First-principles data

Calculations on NbTi (100) (Cmmm) (d_slab = 8.1 Å) with DFT-LDA (remark: doubtful: it includes the strain energy of another functional's geometry) yield a surface energy of 2.38 J/m2.
With DFT (PBE), we obtain for Cd3ZnSe2Te2 (Cm) an electron effective mass of 0.05 m_e.